Simulation summary

diamond cubic Si in Fd-3m, interstitial Nb, charge +1, spin 1, about C3v symmetry, nucleus: Si with 4 Si at 2.33 to 2.44 Å and 1 Nb at 2.49 Å, 2.49 Å from the atom with the most spin, mean of 3 alike; r²SCAN on HSE06 geometries (remark: sensitive to the k-mesh); site spin magnetisation (Voronoi-cell integration): 0.042 electrons